With DFT-PBEsol, we obtain for ScHfFeGe2 (C2/m) (remark: without LO-TO splitting) a highest optical phonon frequency at Γ of 345 cm⁻¹.

Calculations on AgCuS (silver copper sulfide) (#63) (-3% biaxial strain in the (001) plane, other dimensions held) with PBEsol+D3 (remark: doubtful: it relaxed to a cell whose proportions differ from the given one's by over 8%; without LO-TO splitting) yield a highest optical phonon frequency at Γ of 401 cm⁻¹.